Calculated properties

Within EAM (force field), AlMo5 in Cmmm (-0.75% biaxial strain in the (010) plane) is found to have an energy relative to the unstrained cell of 1.972 meV/atom and a mean in-plane stress, positive in tension of -2.658 GPa.

Ta5Fe in P4/mmm was studied in LDA, where its density of states within about 0.2 eV of the Fermi level equals 0.861 states/eV per atom, its spin polarisation near the Fermi level equals 4.03 % and its largest spin moment on one atom equals 0.597 μB.

monoclinic ordered Mg0.25Hg0.75Se in Pc (under uniaxial strain of +2% in the [001] direction) was studied in HSE06, where its calculated smallest direct gap equals 0.559 eV.

Heusler MnCo2Si in Fm-3m (+2.4% biaxial strain in the (001) plane, other dimensions held) was studied in LDA, where its density of states within about 0.2 eV of the Fermi level equals 0.347 states/eV per atom, its mean Fermi velocity equals 4.618 10⁵ m/s, its spin polarisation near the Fermi level equals 76.41 %, its largest spin moment on one atom equals 2.905 μB, its energy relative to the unstrained cell equals 20.51 meV/atom and its mean in-plane stress, positive in tension equals 12.36 GPa. In the lab, unstrained MnCo2Si (L21, Fm-3m) shows an ordered moment of 3.6 μB (for Mn).